Relaxed structures from a DFT study of H on O's site in a stack of amorphous HfO2 and amorphous SiO2 between TiN(001) electrodes with 1.7 more O per nm²

They can include metastable forms and reference structures, such as a clean host or a free molecule. Learned potentials proposed many of the starting structures, and made any amorphous part.

A periodic cell (HHf35N65O121Si24Ti65), relaxed in HSE06:
311
Lattice="10.79 0 0 0 10.79 0 -0.2897 2.055 31.5144" pbc="T T T"
N 10.539 1.135 0.034
N 1.41 3.588 0.033
N 5.52 4.436 0.045
N 6.354 0.3 0.063
N 3.898 1.954 0.056
N 8.04 2.771 0.131
N 9.678 5.289 0.109
N 7.168 6.868 0.116
N 0.547 7.738 0.051
N 4.651 8.562 0.08
N 8.852 9.43 0.058
N 2.233 10.253 0.093
Ti 4.312 10.623 0.115
Ti 5.928 2.32 0.205
Ti 3.451 4.053 0.174
Ti 1.014 5.705 0.174
Ti 5.057 6.514 0.18
Ti 2.614 8.128 0.176
N 8.445 0.705 2.112
Ti 10.538 1.099 2.111
N 1.792 1.532 2.098
Ti 3.847 1.918 2.133
N 5.956 2.355 2.147
Ti 8.083 2.762 2.117
N 10.106 3.189 2.083
N 3.455 4.012 2.133
N 7.61 4.829 2.11
N 0.953 5.675 2.119
Ti 3.042 6.085 2.103
N 5.122 6.512 2.131
Ti 7.216 6.918 2.116
N 9.266 7.348 2.088
N 2.607 8.179 2.124
N 6.789 9.003 2.089
N 0.125 9.836 2.072
Ti 2.175 10.306 2.134
N 4.297 10.659 2.13
Ti 6.393 0.306 2.162
Ti 1.342 3.523 2.163
Ti 5.605 4.441 2.19
Ti 9.609 5.268 2.159
Ti 0.497 7.812 2.173
Ti 4.739 8.605 2.176
Ti 8.837 9.406 2.151
N 10.516 1.124 4.229
Ti 5.937 2.311 4.184
N 8.027 2.779 4.242
N 1.374 3.595 4.212
Ti 3.433 4.041 4.218
N 5.526 4.434 4.235
N 9.677 5.259 4.212
Ti 1.008 5.69 4.211
N 3.047 6.098 4.249
Ti 5.075 6.526 4.177
N 7.195 6.916 4.23
N 0.542 7.768 4.205
Ti 2.601 8.143 4.229
N 4.703 8.586 4.235
Ti 6.803 9.035 4.215
N 8.861 9.42 4.211
N 2.204 10.261 4.241
N 6.369 11.063 4.237
Ti 8.398 0.716 4.317
Ti 1.83 1.548 4.308
N 3.854 1.948 4.259
Ti 10.099 3.194 4.28
Ti 7.598 4.821 4.288
Ti 9.286 7.318 4.269
Ti 0.117 9.846 4.262
Ti 4.318 10.667 4.257
Ti 10.521 1.089 6.331
N 5.941 2.353 6.322
Ti 1.336 3.594 6.295
N 3.444 4.034 6.299
Ti 5.559 4.457 6.27
N 7.602 4.848 6.348
Ti 9.63 5.278 6.256
N 0.963 5.692 6.322
N 5.122 6.516 6.287
Ti 0.569 7.792 6.261
N 2.642 8.18 6.31
Ti 4.729 8.572 6.276
Ti 8.871 9.39 6.28
N 4.296 10.658 6.339
Ti 6.37 11.053 6.319
N 8.434 0.696 6.353
N 1.79 1.545 6.36
Ti 3.866 1.975 6.423
Ti 7.994 2.799 6.407
N 10.073 3.191 6.377
Ti 3.114 6.109 6.398
Ti 7.143 6.898 6.388
N 9.267 7.332 6.364
N 6.796 9.004 6.372
N 0.131 9.833 6.367
Ti 2.203 10.268 6.369
Ti 3.436 4.058 8.326
N 5.504 4.445 8.335
N 4.756 8.596 8.343
Ti 4.395 10.594 8.317
Ti 8.367 0.671 8.38
Ti 1.751 1.611 8.381
Ti 5.899 2.339 8.398
Ti 10.104 3.28 8.377
N 1.339 3.646 8.43
Ti 7.58 4.789 8.392
N 9.679 5.256 8.369
Ti 0.916 5.717 8.356
Ti 5.135 6.546 8.363
Ti 9.35 7.305 8.403
N 0.566 7.776 8.395
Ti 2.624 8.162 8.352
N 8.881 9.402 8.368
Ti 0.066 9.759 8.406
N 10.528 1.12 8.529
N 3.831 1.943 8.514
N 3.046 6.111 8.473
N 7.218 6.918 8.511
Ti 6.836 9.069 8.484
N 6.352 11.067 8.45
N 8.006 2.768 8.589
N 2.267 10.259 8.667
O 8.477 0.711 10.426
O 2.925 8.116 10.362
O 0.183 9.897 10.407
O 1.649 1.947 10.54
O 5.814 2.497 10.467
O 7.573 4.792 10.474
O 1.013 5.843 10.528
O 5.182 6.481 10.507
O 9.219 7.118 10.483
Hf 3.836 2.125 10.638
O 3.111 4.055 10.552
Hf 3.255 6.153 10.602
O 7.107 8.922 10.559
O 10.074 3.074 10.652
Hf 7.159 6.803 10.661
Hf 7.754 2.816 10.816
Hf 2.18 9.842 10.902
Hf 10.572 1.005 10.951
O 3.984 10.872 11.216
Hf 1.019 3.955 11.287
Hf 10.516 7.081 11.923
Hf 7.877 10.172 11.95
O 1.403 8.228 12.27
O 1.331 11.135 12.391
O 6.812 1.132 12.488
O 9.43 1.003 12.626
O 10.585 5.101 12.619
O 2.802 5.634 12.606
O 9.335 8.832 12.627
O 3.831 2.167 12.726
O 7.993 3.438 12.846
O 7.072 6.621 12.854
O 6.084 9.491 12.95
Hf 4.956 11.254 13.148
O 5.215 4.435 13.345
O 1.464 3.213 13.372
Hf 2.209 7.215 13.783
Hf 7.019 4.815 13.901
Hf 8.195 1.753 14.043
Hf 3.425 4.027 13.969
Hf 1.871 1.131 14.135
O -0.116 7.188 14.093
O 4.107 7.772 14.076
Hf 6.1 7.905 14.141
O 3.348 10.438 14.247
O 8.199 10.418 14.335
Hf -0.043 4.491 14.565
Hf 9.841 9.033 14.56
O 9.979 2.658 14.829
O 0.29 10.698 14.854
O 1.887 5.516 14.951
O 5.925 11.672 14.981
O 3.522 2.198 15.063
O 8.825 5.227 15.094
O 8.065 8.151 15.348
O 6.378 6.191 15.45
O 6.919 3.282 15.452
O 1.714 8.339 15.472
O 5.598 9.071 15.815
O 4.262 4.346 15.886
Hf 3.558 9.187 15.941
O 8.354 1.359 16.138
O 1.384 1.906 16.221
Hf 5.085 2.384 16.238
Hf 7.178 10.34 16.192
Hf 10.367 11.829 16.418
Hf 8.402 6.531 16.536
O 0.219 4.967 16.624
O 3.515 7.083 16.645
Hf 1.411 6.707 16.79
O 9.323 9.971 16.771
Hf 5.04 5.803 16.966
O 3.31 10.768 17.032
O 10.157 7.482 17.069
Hf 7.93 2.969 17.375
O 6.388 11.879 17.508
O 9.86 2.58 17.775
O 6.093 3.986 17.761
O 6.83 6.77 17.88
Hf 2.27 1.436 17.981
O 0.564 10.934 18.049
O 4.075 2.492 18.129
O 8.737 4.914 18.178
O 1.477 8.402 18.183
O 7 9.478 18.174
Hf 10.356 9.166 18.336
Hf 0.097 4.181 18.487
O 1.566 5.743 18.637
O 4.23 8.988 18.848
O 4.492 6.248 18.872
O 1.508 2.998 19.01
Hf 5.837 7.969 19.198
O 7.486 2.281 19.287
Hf 7.078 11.034 19.394
Hf 5.544 3.104 19.453
H 8.92 7.546 19.459
Hf 2.486 9.116 19.741
O 9.018 10.41 19.914
O 2.71 11.245 19.956
Hf 2.875 5.75 20.131
Hf 8.358 5.726 20.112
O 5.308 11.945 20.136
O 0.373 9.222 20.334
O 10.128 4.71 20.492
O 6.915 4.336 20.618
O 4.5 4.502 20.727
O 6.432 9.434 20.695
O 6.217 6.718 20.782
O 2.853 7.543 20.809
Si 3.926 11.608 20.95
Si 10.012 10.014 21.171
Si 5.806 5.276 21.387
O 1.694 4.996 21.542
O 4.209 10.207 21.712
O 3.789 2.091 21.937
Si 0.249 4.466 21.919
O -0.105 11.246 21.925
O 8.399 6.12 22.003
Si 5.763 9.828 22.118
O 0.26 2.904 22.275
O 9.28 9.092 22.281
O 6.565 11.163 22.576
Si 0.442 1.505 23.016
O 5.707 5.176 22.968
O 10.367 5.156 23.217
O 5.696 8.752 23.301
O 1.989 11.961 23.371
Si 3.399 1.915 23.541
Si 8.93 5.856 23.497
O 6.573 2.801 23.573
O 0.65 8.461 23.605
Si 9.825 8.642 23.759
Si 6.242 12.05 23.919
O 3.2 9.18 24.036
Si 6.418 4.31 24.159
O 9.124 7.276 24.223
O 4.635 11.86 24.165
O 7.888 4.951 24.354
O 10.47 12.143 24.421
O 3.26 3.231 24.453
Si 4.629 8.573 24.512
Si 1.766 8.868 24.715
O 4.358 7.015 24.831
O 9.549 9.764 24.875
O 7.101 11.485 25.113
O 5.441 4.269 25.446
O 1.249 10.196 25.452
Si -0.22 10.885 25.467
Si 3.879 3.928 25.807
O 1.965 7.645 25.757
O 5.117 9.217 25.906
O 2.995 5.244 26.093
Si 3.307 6.798 26.073
Si 7.168 11.586 26.743
O 10.273 11.349 26.946
O 7.868 2.218 27.02
O 3.744 3.116 27.173
O 7.885 10.216 27.211
O 5.631 11.726 27.237
O 3.996 7.392 27.417
Si 4.917 8.739 27.471
O 8.232 4.821 27.632
O 8.684 7.507 27.659
O 1.699 12.437 27.666
O 10.18 3.001 27.85
Si 8.587 3.277 28.029
Si 0.121 12.361 28.055
O 6.323 8.473 28.164
Si 7.913 8.883 28.166
O 4.166 9.898 28.33
Si 2.82 2.55 28.4
Si 8.545 6.132 28.576
Si 4.997 11.28 28.661
O 3.922 12.401 29.232
O 2.079 3.522 29.422
O 8.091 2.936 29.516
O 9.795 5.655 29.501
O 8.658 9.285 29.53
O -0.089 11.803 29.527
O 7.333 6.515 29.584
O 6.23 11.063 29.627
Ti 8.124 2.783 31.33
Ti 1.642 3.601 31.298
Ti 9.874 5.287 31.326
Ti 8.963 9.339 31.335
Ti 7.253 6.845 31.378
Ti -0.206 11.875 31.365
N 2.749 8.148 31.46
Ti 6.505 11.117 31.483

A periodic cell (HHf35N65O121Si24Ti65, net moment 1 μB), relaxed in HSE06:
311
Lattice="10.79 0 0 0 10.79 0 -0.2897 2.055 31.5144" pbc="T T T"
N 10.549 1.126 0.038
N 1.416 3.574 0.038
N 6.361 0.287 0.072
N 3.904 1.939 0.068
N 8.045 2.756 0.139
N 5.525 4.423 0.054
N 9.685 5.279 0.12
N 7.175 6.856 0.13
N 0.551 7.724 0.058
N 4.656 8.549 0.096
N 8.855 9.413 0.067
N 2.238 10.237 0.098
Ti 4.313 10.612 0.12
Ti 5.936 2.304 0.212
Ti 3.458 4.037 0.181
Ti 1.022 5.696 0.182
Ti 5.058 6.499 0.186
Ti 2.622 8.117 0.183
N 8.452 0.69 2.122
Ti 10.546 1.083 2.118
N 1.798 1.519 2.107
Ti 3.848 1.905 2.143
Ti 8.096 2.748 2.127
N 10.113 3.176 2.092
N 3.462 3.998 2.14
N 7.617 4.814 2.119
N 0.959 5.662 2.128
Ti 3.048 6.07 2.11
N 5.129 6.498 2.141
Ti 7.226 6.904 2.126
N 9.274 7.335 2.103
N 2.613 8.165 2.132
N 6.794 8.99 2.096
N 0.131 9.823 2.078
Ti 2.184 10.295 2.144
N 4.303 10.644 2.137
Ti 6.397 0.291 2.169
N 5.963 2.341 2.154
Ti 1.347 3.508 2.17
Ti 5.611 4.427 2.197
Ti 9.616 5.255 2.161
Ti 0.502 7.797 2.182
Ti 4.746 8.587 2.186
Ti 8.844 9.395 2.159
N 10.521 1.11 4.237
Ti 5.946 2.296 4.193
N 8.033 2.764 4.246
N 1.384 3.582 4.221
Ti 3.444 4.031 4.223
N 5.532 4.42 4.244
N 9.685 5.243 4.221
Ti 1.016 5.685 4.213
Ti 5.078 6.515 4.197
N 7.204 6.903 4.239
N 0.546 7.753 4.215
Ti 2.603 8.129 4.245
N 4.713 8.573 4.243
Ti 6.818 9.023 4.221
N 8.867 9.405 4.221
N 6.378 11.047 4.246
Ti 8.4 0.708 4.327
Ti 1.839 1.527 4.316
N 3.863 1.934 4.265
Ti 10.104 3.182 4.286
Ti 7.601 4.802 4.298
N 3.054 6.086 4.256
Ti 9.298 7.298 4.29
Ti 0.116 9.824 4.257
N 2.212 10.246 4.251
Ti 4.333 10.651 4.264
Ti 10.542 1.076 6.342
N 5.95 2.337 6.334
Ti 1.338 3.571 6.301
N 3.451 4.018 6.306
Ti 5.57 4.447 6.28
Ti 9.64 5.265 6.271
N 0.97 5.679 6.334
N 5.129 6.5 6.298
Ti 0.574 7.781 6.269
N 2.649 8.166 6.324
Ti 4.746 8.555 6.289
Ti 8.867 9.372 6.29
Ti 6.372 11.037 6.326
N 8.445 0.681 6.36
N 1.795 1.533 6.367
Ti 3.856 1.964 6.421
Ti 8.012 2.781 6.398
N 10.081 3.176 6.387
N 7.611 4.833 6.366
Ti 3.12 6.082 6.406
Ti 7.152 6.887 6.392
N 9.275 7.319 6.378
N 6.804 8.99 6.389
N 0.14 9.818 6.382
Ti 2.211 10.267 6.367
N 4.298 10.644 6.352
Ti 3.442 4.051 8.339
N 5.511 4.429 8.338
Ti 4.404 10.577 8.331
Ti 8.374 0.673 8.391
Ti 1.763 1.586 8.392
Ti 5.912 2.325 8.406
Ti 10.111 3.265 8.397
N 1.348 3.63 8.419
Ti 7.588 4.752 8.416
N 9.687 5.238 8.381
Ti 0.929 5.704 8.381
Ti 5.141 6.534 8.369
Ti 9.36 7.28 8.424
N 0.57 7.765 8.403
Ti 2.619 8.155 8.363
N 4.769 8.586 8.354
N 8.889 9.39 8.376
Ti 0.061 9.75 8.43
N 10.536 1.106 8.52
N 3.845 1.93 8.517
N 3.055 6.103 8.486
N 7.223 6.901 8.519
Ti 6.852 9.063 8.541
N 6.362 11.051 8.457
N 8.014 2.75 8.593
N 2.27 10.243 8.654
O 8.495 0.69 10.422
O 5.827 2.482 10.443
O 2.929 8.108 10.354
O 0.195 9.9 10.411
O 1.663 1.933 10.542
O 3.123 4.047 10.53
O 7.573 4.756 10.471
O 1.016 5.824 10.516
O 5.185 6.47 10.498
O 9.221 7.106 10.493
O 10.089 3.066 10.646
Hf 3.254 6.143 10.627
O 7.132 8.907 10.562
Hf 3.84 2.116 10.652
Hf 7.17 6.773 10.69
Hf 7.76 2.754 10.895
Hf 2.175 9.825 10.949
Hf 10.582 1.01 10.996
O 3.975 10.863 11.193
Hf 1.027 3.963 11.332
Hf 10.5 7.097 11.97
Hf 7.909 10.171 11.998
O 1.415 8.204 12.266
O 6.82 1.148 12.448
O 1.321 11.121 12.412
O 9.4 1.068 12.618
O 10.575 5.09 12.623
O 2.738 5.578 12.583
O 3.865 2.171 12.71
O 9.358 8.83 12.683
O 7.077 6.631 12.831
O 7.968 3.444 12.852
O 6.111 9.511 12.944
Hf 4.959 11.253 13.165
O 5.176 4.463 13.305
O 1.448 3.179 13.388
Hf 2.217 7.19 13.794
Hf 6.976 4.827 13.89
Hf 3.412 4.001 13.982
O 4.109 7.737 14.006
Hf 8.122 1.766 14.105
O -0.122 7.152 14.095
Hf 6.089 7.911 14.139
Hf 1.857 1.108 14.191
O 3.356 10.428 14.242
O 8.241 10.458 14.345
Hf -0.076 4.509 14.594
Hf 9.863 9.01 14.677
O 9.891 2.692 14.869
O 0.279 10.719 14.887
O 5.982 11.712 14.917
O 1.877 5.493 14.95
O 3.536 2.153 15.055
O 8.783 5.245 15.084
O 8 8.187 15.334
O 6.912 3.291 15.412
O 6.336 6.195 15.397
O 1.695 8.364 15.415
O 5.553 9.105 15.773
O 4.247 4.322 15.858
Hf 3.526 9.197 15.98
O 8.286 1.383 16.24
O 1.349 1.956 16.203
Hf 7.169 10.316 16.203
Hf 5.091 2.356 16.251
Hf 10.325 1.082 16.451
Hf 8.395 6.555 16.53
O 0.15 5.049 16.629
O 3.477 7.094 16.595
O 9.318 9.996 16.745
Hf 1.371 6.736 16.773
O 10.152 7.606 16.849
Hf 4.999 5.81 16.937
O 3.157 10.758 17.037
Hf 7.977 3.133 17.334
O 6.176 11.689 17.475
O 6.067 3.985 17.697
O 9.882 2.68 17.762
O 6.754 6.778 17.778
Hf 2.214 1.503 17.999
O 4.048 2.502 18.105
O 8.684 5.006 18.121
O 1.441 8.431 18.131
O 0.509 11.006 18.068
O 7.079 9.421 18.15
Hf 10.321 9.169 18.338
Hf 0.063 4.277 18.552
O 1.567 5.79 18.609
O 4.473 6.23 18.829
O 4.266 9.01 18.762
O 1.488 3.076 19.022
O 7.455 2.263 19.113
Hf 5.865 7.931 19.186
H 9.395 7.466 19.298
Hf 7.038 11.016 19.325
Hf 5.546 3.124 19.416
Hf 2.515 9.167 19.652
O 9.005 10.424 19.885
O 2.729 11.294 19.934
Hf 2.862 5.783 20.124
Hf 8.258 5.938 20.099
O 5.324 11.991 20.147
O 0.419 9.33 20.307
O 10.116 4.741 20.486
O 6.889 4.316 20.582
O 4.451 4.476 20.695
O 2.87 7.605 20.735
O 6.41 9.457 20.668
O 6.118 6.682 20.788
Si 3.935 11.644 20.946
Si 10.024 10.073 21.139
Si 5.77 5.217 21.368
O 1.667 5.095 21.546
O 4.205 10.237 21.701
Si 0.219 4.526 21.893
O -0.158 11.329 21.913
O 3.79 2.111 21.951
O 8.336 6.225 22.006
Si 5.757 9.842 22.097
O 9.318 9.122 22.247
O 0.323 2.97 22.295
O 6.564 11.166 22.58
Si 0.446 1.554 23.006
O 5.659 5.113 22.95
O 10.312 5.191 23.195
O 5.692 8.761 23.28
O 1.986 11.951 23.357
Si 3.392 1.913 23.545
Si 8.891 5.913 23.475
O 6.615 2.795 23.609
O 0.662 8.479 23.603
Si 9.836 8.674 23.731
Si 6.246 12.048 23.922
O 3.21 9.196 24.044
Si 6.41 4.311 24.154
O 9.12 7.324 24.219
O 4.639 11.875 24.176
O 7.85 5.013 24.348
O 10.494 12.188 24.428
O 3.236 3.218 24.474
Si 4.638 8.577 24.497
Si 1.772 8.883 24.713
O 4.361 7.019 24.82
O 9.559 9.806 24.842
O 7.097 11.463 25.118
O 5.433 4.262 25.447
Si -0.206 10.912 25.447
O 1.257 10.21 25.457
Si 3.873 3.927 25.806
O 1.973 7.658 25.756
O 5.137 9.21 25.899
O 2.995 5.247 26.096
Si 3.31 6.801 26.06
Si 7.177 11.576 26.738
O 10.277 11.354 26.938
O 7.881 2.205 27.026
O 3.745 3.123 27.186
O 7.896 10.211 27.222
O 5.645 11.725 27.251
O 4.004 7.386 27.41
Si 4.926 8.731 27.459
O 8.236 4.809 27.645
O 8.691 7.496 27.671
O 1.706 12.425 27.685
O 10.188 2.995 27.873
Si 8.594 3.264 28.031
Si 0.125 12.348 28.054
O 6.328 8.464 28.168
Si 7.915 8.874 28.163
O 4.175 9.889 28.326
Si 2.829 2.544 28.403
Si 8.55 6.121 28.58
Si 5.002 11.27 28.662
O 3.93 12.393 29.242
O 2.085 3.509 29.436
O 8.096 2.923 29.523
O 9.799 5.646 29.513
O 8.658 9.27 29.537
O -0.089 11.788 29.532
O 7.34 6.502 29.595
O 6.225 11.046 29.643
Ti 8.131 2.772 31.331
Ti 1.644 3.587 31.293
Ti 9.884 5.271 31.328
Ti 8.969 9.328 31.33
Ti 7.256 6.829 31.384
Ti -0.193 11.858 31.364
N 2.757 8.136 31.468
Ti 6.513 11.107 31.486

A periodic cell (Hf35N65O122Si24Ti65), relaxed in HSE06:
311
Lattice="10.79 0 0 0 10.79 0 -0.2897 2.055 31.5144" pbc="T T T"
N 10.587 1.196 0.017
N 1.42 3.622 0.006
N 5.527 4.465 0.034
N 0.558 7.768 0.032
N 6.377 0.331 0.055
N 3.917 1.986 0.069
N 8.025 2.786 0.138
N 9.697 5.328 0.103
N 7.187 6.902 0.12
N 4.67 8.587 0.096
N 8.846 9.443 0.058
N 2.235 10.273 0.051
Ti 4.299 10.665 0.116
Ti 5.96 2.349 0.186
Ti 3.474 4.067 0.162
Ti 1.033 5.769 0.163
Ti 5.056 6.545 0.167
Ti 2.638 8.168 0.159
N 8.468 0.738 2.098
Ti 10.565 1.124 2.079
N 1.804 1.563 2.073
Ti 3.806 1.966 2.127
N 5.97 2.388 2.12
Ti 8.157 2.799 2.12
N 10.121 3.227 2.071
N 3.473 4.048 2.122
N 7.626 4.86 2.102
Ti 9.634 5.32 2.129
N 0.968 5.713 2.112
Ti 3.055 6.105 2.087
N 5.138 6.541 2.128
Ti 7.24 6.963 2.118
N 9.283 7.383 2.092
N 2.625 8.209 2.104
N 6.801 9.037 2.075
Ti 8.835 9.437 2.135
N 0.138 9.87 2.051
Ti 2.22 10.356 2.127
N 4.316 10.69 2.105
Ti 6.386 0.322 2.164
Ti 1.359 3.557 2.154
Ti 5.61 4.482 2.178
Ti 0.5 7.836 2.166
Ti 4.775 8.615 2.18
N 6.388 0.302 4.234
N 10.537 1.16 4.205
N 3.877 1.98 4.218
Ti 5.984 2.357 4.213
N 8.047 2.814 4.204
N 1.395 3.649 4.206
Ti 3.466 4.078 4.189
N 5.542 4.472 4.227
N 9.7 5.297 4.206
Ti 1.03 5.767 4.184
N 3.064 6.14 4.237
Ti 5.081 6.559 4.198
N 7.218 6.957 4.23
N 0.559 7.801 4.199
Ti 2.617 8.181 4.24
N 4.721 8.631 4.228
Ti 6.822 9.07 4.203
N 8.885 9.455 4.211
Ti 0.14 9.844 4.179
N 2.222 10.286 4.216
Ti 4.32 10.712 4.166
Ti 8.439 0.782 4.311
Ti 1.813 1.564 4.298
Ti 10.106 3.251 4.262
Ti 7.611 4.833 4.267
Ti 9.317 7.341 4.295
Ti 0.574 7.841 6.245
N 8.46 0.723 6.337
Ti 10.556 1.12 6.332
N 1.808 1.59 6.331
N 5.971 2.392 6.305
Ti 8.04 2.813 6.339
Ti 1.364 3.616 6.268
N 3.471 4.071 6.28
Ti 5.572 4.52 6.263
Ti 9.673 5.332 6.272
N 0.98 5.743 6.321
N 5.141 6.562 6.302
N 2.663 8.227 6.311
Ti 4.78 8.619 6.27
Ti 8.843 9.412 6.293
Ti 2.235 10.357 6.288
Ti 6.396 11.078 6.284
Ti 3.865 2.031 6.364
N 10.1 3.23 6.374
N 7.628 4.888 6.359
Ti 3.114 6.109 6.403
Ti 7.181 6.962 6.356
N 9.287 7.375 6.373
N 6.813 9.041 6.388
N 0.157 9.869 6.355
N 4.316 10.706 6.361
Ti 1.777 1.604 8.335
Ti 3.451 4.157 8.323
N 5.528 4.49 8.314
N 4.786 8.663 8.35
N 2.257 10.313 8.342
Ti 8.422 0.731 8.363
N 3.867 2.007 8.413
Ti 5.967 2.377 8.36
Ti 10.121 3.344 8.396
N 1.363 3.703 8.368
Ti 7.595 4.783 8.423
N 9.709 5.29 8.373
Ti 0.979 5.779 8.387
Ti 5.134 6.577 8.373
Ti 9.369 7.336 8.426
N 0.581 7.815 8.381
Ti 2.63 8.258 8.363
N 8.918 9.44 8.369
Ti 4.367 10.631 8.431
N 6.365 11.09 8.406
N 10.553 1.141 8.501
N 8.052 2.802 8.546
N 3.073 6.187 8.534
N 7.225 6.951 8.506
Ti 0.147 9.782 8.457
Ti 6.84 9.133 8.617
O 5.904 2.49 10.342
O 2.898 8.25 10.311
O 8.467 0.71 10.377
O 7.575 4.785 10.432
O 0.46 9.949 10.374
O 1.698 2.007 10.493
Hf 3.884 2.183 10.533
O 3.153 4.153 10.472
O 1.041 5.881 10.525
O 5.185 6.534 10.467
O 9.231 7.13 10.481
O 7.116 8.943 10.545
O 10.118 3.114 10.598
Hf 3.238 6.288 10.734
Hf 7.191 6.79 10.741
O 3.919 10.914 10.654
Hf 10.577 1.049 10.883
Hf 7.802 2.756 10.963
Hf 1.114 3.985 11.363
Hf 2.3 9.873 11.421
Hf 10.553 7.108 11.962
Hf 7.889 10.226 12.059
O 1.536 8.121 12.317
O 1.053 11.261 12.384
O 9.325 1.141 12.518
O 6.805 1.244 12.489
O 4.111 2.274 12.503
O 10.604 5.1 12.633
O 2.68 5.464 12.617
O 9.368 8.847 12.627
O 8.057 3.518 12.84
O 7.138 6.7 12.817
O 6.09 9.606 12.974
O 5.278 4.491 13.19
O 1.574 3.091 13.307
O 3.147 10.42 13.347
Hf 4.976 11.384 13.325
O 4.185 7.536 13.568
Hf 3.572 3.859 13.811
Hf 7.035 4.862 13.943
Hf 2.289 7.186 13.929
O -0.034 7.231 14.037
Hf 1.758 1.079 14.136
Hf 8.194 1.83 14.118
Hf 6.008 7.901 14.109
O 8.24 10.452 14.311
Hf 10.649 4.624 14.62
O 3.649 1.811 14.738
Hf 9.775 8.964 14.681
O 10.006 2.718 14.831
O 0.238 10.646 14.923
O 8.826 5.42 15.048
O 5.993 11.633 15.034
O 1.76 5.529 15.077
O 6.115 6.179 15.259
O 7.066 3.305 15.354
O 7.969 8.189 15.47
O 2.09 8.427 15.517
O 4.217 4.022 15.771
O 5.392 9.081 15.76
O 8.345 1.327 16.16
O 1.429 1.885 16.205
Hf 7.173 10.24 16.224
Hf 4.851 2.053 16.391
O 10.412 7.849 16.502
Hf 10.355 11.843 16.492
O 3.557 6.868 16.648
Hf 3.635 9.054 16.707
O -0.089 5.248 16.752
Hf 8.682 6.529 16.79
Hf 5.084 5.557 16.878
Hf 1.448 6.695 16.867
O 9.212 10.036 16.922
O 3.55 11.062 16.906
Hf 7.879 2.936 17.373
O 6.314 11.772 17.515
O 6.013 3.798 17.637
O 9.86 2.67 17.73
O 6.802 6.632 17.712
O 0.584 10.909 18.036
Hf 2.173 1.473 18.085
O 1.549 8.438 18.14
O 3.962 2.52 18.232
O 6.823 9.404 18.156
Hf 10.315 9.021 18.272
Hf 0.039 4.267 18.584
O 1.678 5.679 18.64
O 9.513 7.082 18.677
O 4.057 8.846 18.722
O 4.56 5.92 18.796
O 1.375 2.961 19.047
O 7.392 2.279 19.296
Hf 5.862 7.703 19.251
Hf 6.946 10.962 19.406
Hf 5.509 3.181 19.479
Hf 2.36 9.13 19.861
O 2.661 11.262 19.948
O 8.868 10.403 19.972
Hf 8.446 5.841 20.105
Hf 2.999 5.785 20.248
O 7.466 7.459 20.242
O 5.221 12.023 20.199
O 0.269 9.229 20.277
O 6.71 4.712 20.41
O 10.247 4.704 20.548
O 6.128 9.496 20.631
O 4.393 4.266 20.881
O 2.516 7.567 20.867
Si 3.844 11.649 20.986
O 4.976 6.747 21.075
Si 9.914 10.004 21.163
Si 5.566 5.306 21.453
O 1.793 4.941 21.599
O 4.021 10.214 21.741
O -0.138 11.217 21.909
O 3.632 2.055 22.029
Si 0.33 4.443 21.966
O 8.329 5.841 22.066
Si 5.585 9.798 22.104
O 0.293 2.874 22.345
O 9.261 9.053 22.298
O 6.434 11.104 22.58
O 5.761 5.111 23.019
Si 0.387 12.239 23.044
O 10.433 5.141 23.265
O 5.592 8.738 23.304
Si 8.932 5.721 23.523
O 1.903 11.878 23.509
Si 3.307 1.855 23.623
O 6.552 2.724 23.572
O 0.592 8.378 23.657
Si 9.762 8.555 23.771
Si 6.17 11.992 23.922
O 3.125 9.13 24.1
Si 6.449 4.227 24.182
O 9.055 7.184 24.204
O 4.572 11.827 24.232
O 10.354 12.042 24.418
O 3.191 3.184 24.523
O 7.934 4.811 24.452
Si 4.567 8.534 24.533
Si 1.694 8.792 24.768
O 4.324 6.976 24.878
O 9.473 9.658 24.916
O 7.053 11.442 25.115
O 5.443 4.183 25.463
O 1.161 10.109 25.517
Si 10.485 10.802 25.475
Si 3.881 3.884 25.827
O 1.922 7.577 25.82
O 5.075 9.184 25.928
Si 3.282 6.754 26.119
O 3.008 5.196 26.167
Si 7.124 11.572 26.729
O 7.819 2.204 27.034
O 10.222 11.32 26.954
O 3.757 3.071 27.205
O 7.848 10.213 27.219
O 5.592 11.703 27.246
O 3.97 7.364 27.465
Si 4.886 8.712 27.487
O 8.214 4.817 27.64
O 8.662 7.506 27.652
O 1.67 12.419 27.679
O 10.156 2.986 27.826
Si 8.567 3.268 28.007
Si 0.085 12.338 28.034
Si 7.883 8.877 28.149
O 6.3 8.462 28.188
Si 2.807 2.52 28.396
O 4.15 9.87 28.371
Si 8.533 6.133 28.563
Si 4.97 11.261 28.667
O 3.892 12.373 29.257
O 2.08 3.518 29.419
O 8.106 2.952 29.519
O 9.798 5.677 29.487
O 8.648 9.286 29.512
O -0.117 11.818 29.528
O 7.34 6.515 29.597
O 6.214 11.074 29.634
Ti 1.599 3.604 31.239
Ti 8.126 2.815 31.32
Ti 9.92 5.332 31.297
Ti 8.961 9.375 31.292
Ti 7.25 6.87 31.382
N 2.767 8.187 31.45
Ti -0.144 11.868 31.366
Ti 6.519 11.154 31.464
